Simulation summary

Calculations on a germanium dangling bond back-bonded to three germanium atoms near the interface of GeO$_{2}$ with Ge(001) (1.5 Å into the Ge from interface 2, total charge 0, reaction: Ge• + HF → Ge-F + H) with r²SCAN+rVV10 (remark: one path at one site in one model; the released atom ends up bonded, not free; the reactants have a lower arrangement; not checked against measurements) yield a total-energy change from initial to final state of 0.58 eV.
With B2GP-PLYP-D3(BJ)//ωB97X-D3(BJ), we obtain for the gas-phase dissociative ionization e⁻ + HfF2Cl → HfFCl⁺ + F + 2 e⁻ (remark: not checked against measurements) a thermodynamic threshold (T = 0 K) of 14.33 eV.
Calculations on HF adsorption on OH- and H-covered Si(100)-2×1, one OH and one H per dimer, all OH on the same side of the row (0.85 intact molecules per nm²) with r²SCAN+rVV10 yield a slab deformation energy of 0.05 eV, an E$_{def}$(adsorbate) of 0.06 eV, an interaction energy between the distorted adsorbate and distorted surface of -0.84 eV, a nonlocal dispersion component of E$_{ads}$ of -0.06 eV, a ZPE change on adsorption of 0.08 eV and a highest harmonic wavenumber of the adsorbate of 3082 cm-1.
Calculations on SnO$_{2}$ (P42/mnm) at a substitutional Ge doping level of 5.7×10²⁰/cm³ (2.08% of Sn positions) (neutral dopants on a regular lattice, r2SCAN cell of the dopant-free crystal, SOC off) with r2SCAN (remark: not checked against measurements) yield a number of itinerant carriers in the host bands per dopant of 0.00.
With optB88-vdW//r²SCAN+rVV10, we obtain for the reaction O-H* + MoO2Cl2 → O-MoO2Cl* + HCl at a full inhibitor layer of tris(dimethylamino)(methyl)silane (bound by SiMe(NMe2)3 + H* → SiC5H15N2* + C2H7N; 1.8 per nm²), less one molecule per cell, on a-Al$_{2}$O$_{3}$ with an OH site density of 7.2 sites/nm² (1.11 nm² supercell) (remark: not checked against measurements; one patch of a glass that a learned potential made; other bonds change too; the slab has a lower form) a transition-state energy relative to the separated reactants of -1.06 eV, an E$_{a}$ from the adsorbed state of 0.42 eV, an energy change of reaction from isolated reactants to adsorbed products of -1.64 eV and a reaction energy from the separated reactants to the separated products of -0.82 eV.
With r²SCAN-D4//ωB97X-D3(BJ), we obtain for gaseous GaHMe (name: hydrido(methyl)gallium) (remark: not checked against measurements) an IP_vert of 7.58 eV, an adiabatic IE of 6.54 eV, an EA_v of 0.51 eV, an adiabatic electron affinity of 0.94 eV and a vertical detachment energy of the anion of 1.25 eV.
Calculations on non-polar orthorhombic (Pbcn) Hf0.5Zr0.5O2 with Sn on 18.8% of the cation sites (stress-free, one quasi-random Hf13Zr13Sn6O64 cell) with HSE06 on r²SCAN+rVV10 geometries (remark: not checked against measurements) yield a calculated energy gap (counting any defect levels) of 5.68 eV.
Calculations on a Mo$_{\mathrm{Hf}}$ center in baddeleyite-type HfO$_{2}$ (q = +2, defect density 1×10²⁰ cm⁻³, without phonon-carrier scattering) with r²SCAN + T-matrix and Boltzmann transport (remark: this method missed its lab check on dopants that give free carriers; the defect's scattering is probably a little low; the host's anharmonic force constants fit less well than usual) yield a mean phonon relaxation rate due to defect scattering at 1.5 THz of 1.6 ns⁻¹, a mean phonon relaxation rate due to defect scattering at 2 THz of 5.4 ns⁻¹, a mean phonon relaxation rate due to defect scattering at 3 THz of 30 ns⁻¹, a mean phonon relaxation rate due to defect scattering at 4 THz of 53 ns⁻¹, a mean phonon relaxation rate due to defect scattering at 6 THz of 72 ns⁻¹ and a mean phonon relaxation rate due to defect scattering at 8 THz of 120 ns⁻¹.
With HSE06, we obtain for a V$_{\mathrm{Y}}$ center in cubic O$_{3}$Y$_{2}$ in Ia-3 (charge 0, spin 1/2, on the Y site with 6 O at a mean 2.28 Å, about C2 symmetry, nucleus: Y with 6 O at 2.19 to 2.61 Å, 2.61 Å from the atom with the most spin, mean of 2 alike) (remark: the isotropic part lacks core polarization) a ⁸⁹Y HFC principal value (smallest in magnitude) of 0.94 MHz, a ⁸⁹Y HFC principal value (middle in magnitude) of 1.55 MHz and a largest-magnitude principal value of the ⁸⁹Y hyperfine tensor of 1.62 MHz.
Calculations on an O atom (bonded to 3 Al at 1.83 to 1.89 Å; 2.7 Å from the defect's centre; 1.3 Å into the amorphous Al2O3 from the interface) at Sn on Ga's site with added H (charge +2; 0.5 Å into the amorphous InGaZnO4 from the interface) in a stack of a-Al$_{2}$O$_{3}$-coated a-InGaZnO$_{4}$ with HSE06 ΔSCF (remark: atoms' shifts narrowly missed their lab check; one small model of the interface; includes a wider rearrangement of the stack; atoms move off their sites; the band offset between the layers probably has the wrong sign) yield an O 1s XPS peak shift toward higher binding energy from the average position inside the amorphous InGaZnO$_{4}$ before the defect is introduced of 0.13 eV.
With rev-vdW-DF2, we obtain for CO on Al/Co-terminated CoAl(110) (remark: this method missed its lab check) an adsorption energy, with more negative values meaning stronger binding of -2.30 eV and a formation energy referenced to gas-phase CH$_{4}$, H$_{2}$O and H$_{2}$ of 0.45 eV.
Calculations on an adatom of oxygen on the TaSi$_{2}$(10-12) surface terminated by silicon atoms (O coverage 1.0 atoms/nm², lowest-energy site) with rev-vdW-DF2 yield a max. host atom displacement of 0.74 Å and an E$_{strain}$(host) of 0.48 eV.
With HSE06, we obtain for a vacancy of O next to a vacancy of Zr in HfZrO4 in Pc (polar orthorhombic phase, Hf and Zr in alternate (001) planes, charge -1, spin 1/2, on the O site with 1 Hf and 2 Zr at a mean 2.11 Å, about C1 symmetry, nucleus: O with 2 Zr at 2.07 to 2.15 Å, 1 Hf at 2.19 Å and 1 O at 2.21 Å, 2.21 Å from the atom with the most spin) (remark: this charge is never the stable one) an atomic p spin population ρ$_{p}$ (PAW sphere) of 0.233 electrons.
Calculations on O-deficient, Mg-doped monoclinic ZrO$_{2}$ (P21/c), 3.12% of cation sites holding Mg and 1.56% of O sites empty for charge neutrality (lattice-matched to the polar phase's (111) plane under +3% biaxial strain, own minimum-energy orientation, cation disorder from a single Zr$_{31}$MgO$_{63}$ SQS) with HSE06 on r²SCAN+rVV10 geometries (remark: not checked against measurements; the polar phase is strongly distorted) yield a film energy relative to the polar orthorhombic phase (Pca2_1) film of -50.2 meV per formula unit.
Calculations on the Sn–I pair (neutral atoms, isolated) (most stable electronic state found, E = 0 for the dissociated atoms) with scalar-relativistic MP2 (remark: not checked against measurements; less sure, as one determinant describes the pair poorly) yield an interaction energy ΔE$_{int}$ at 0.8 Å of 764.7 eV.
With ωB97M-V/C-PCM//B3LYP-D4, we obtain for the reaction in which OH⁻ cleaves the Ge–N bond of Ge(OH)$_{3}$-NHGe(OH)$_{3}$, a model fragment of an oxidised germanium nitride surface, in an aqueous medium (3 additional explicit water molecules, 1 M etchant, associative mechanism) (remark: this method missed its lab check) a Gibbs free energy of the third intermediate (adduct) relative to the separated reactants at 25 °C of -12.4 kJ/mol and a Gibbs free energy of the product complex relative to the separated reactants at 25 °C of -39.8 kJ/mol.
With transition-state theory on PBE0-D3(BJ), we obtain for the gas-phase reaction Ta(NEtMe)5 + H2S → Ta(NEtMe)4(SH) + HNEtMe (remark: not checked against measurements; the barrier from the reactants' complex may be much higher) a log10(k$_{obs}$/s⁻¹) under pseudo-first-order conditions, 100 Pa co-reactant, 200 °C of -0.6, a log10(k$_{obs}$/s⁻¹) under pseudo-first-order conditions, 100 Pa co-reactant, 300 °C of -0.2 and a log10(k$_{obs}$/s⁻¹) under pseudo-first-order conditions, 100 Pa co-reactant, 400 °C of 0.1.
Calculations on the (Cp)* → CHCHCHCHCH* step on the Rh(111) surface with harmonic transition-state theory on r²SCAN+rVV10//rev-vdW-DF2 (remark: the same calculation in rev-vdW-DF2 missed its lab check on barriers; the slab's lower magnetic state isn't used) yield a 200 °C forward rate constant, log10(k/s⁻¹) of 1.3, a 300 °C forward rate constant, log10(k/s⁻¹) of 3.3, a 400 °C forward rate constant, log10(k/s⁻¹) of 4.8 and a 300 °C reverse rate constant, log10(k/s⁻¹) of 5.5.
Calculations on the dissociative (e,2e) ionization of gas-phase C$_{2}$H$_{3}$F to CH$_{2}$⁺ and neutral CHF (parent molecule: fluoroethylene) with r²SCAN-D4//ωB97X-D3(BJ) yield a thermodynamic threshold (T = 0 K) of 17.37 eV.
Calculations on the ligand transfer F* + Hacac → acac* + HF, which hands acac to a top Si atom (originally bonded to 3 O and 1 F) on (101) surface of α-cristobalite SiO$_{2}$ with 4.9 F/nm² (1.63 nm² surface cell) with rev-vdW-DF2//r²SCAN+rVV10 (remark: r2SCAN+rVV10 missed its lab check on barriers; the product has a lower form) yield an overall activation energy with desorption included, taken as the largest climb from any state to a later one of 1.34 eV.
With HSE06 on r²SCAN+rVV10 geometries, we obtain for an unsupported 6-cation-layer ZrO$_{2}$ (001) slab cleaved from the centrosymmetric orthorhombic Pbcn phase (indexed in a 5.0 × 5.6 × 5.2 Å basis, double-sided H$_{2}$O adsorption, 1 per side per 28 Å² cell) (remark: not checked against measurements; the Pbcn crystal isn't quite a minimum; it may have no barrier to the lower form; sensitive to the arrangement of H; only metastable) an absolute electrostatic potential energy difference between the vacuum regions on either side of the slab of 0.00 eV.
Calculations on the reaction Cl* + H* → HCl(g) (recombinative desorption) at the two atoms of one dimer (Si-Cl and Si-H) on otherwise hydrogen-covered Si$_{0.25}$Ge$_{0.75}$(001)-(2×1) surface, epitaxially strained to the Si lattice parameter (−3.0%) (2.36 nm² surface cell) with r²SCAN+rVV10 (remark: not checked against measurements; one random arrangement of the alloy) yield a reaction energy ΔE$_{r}$ to the isolated products of 3.03 eV.
With PBE0-D3(BJ)//ωB97X-D3(BJ), we obtain for the gas-phase dissociative ionization e⁻ + Ir(MeCp)(C2H4) → Ir(MeCp) + C2H4⁺ + 2 e⁻ (remark: not checked against measurements) a thermodynamic threshold (T = 0 K) of 13.33 eV.
With B2GP-PLYP-D3(BJ)//ωB97X-D3(BJ), we obtain for gaseous Sn(SiH3) (name: (silyl)tin) (remark: not checked against measurements) an IP_vert of 7.20 eV, an adiabatic IE of 7.09 eV, an EA_v of 1.39 eV, an adiabatic electron affinity of 1.48 eV and a vertical detachment energy of the anion of 1.55 eV.